orthorhombic Sc2AsSbO8 (space group Cmmm)
functional: r²SCAN
D_calc: 5.106 g/cm^3
mean NN distance: 1.907 Å
cell parameter a: 6.503 Å
lattice parameter b: 6.801 Å
lattice constant c: 6.097 Å
average As-site bond length (6 nearest neighbors): 1.866 Å

TaRh6Ga (space group P4/mmm)
functional: GGA-PBEsol
atomic volume: 13.9 A^3/atom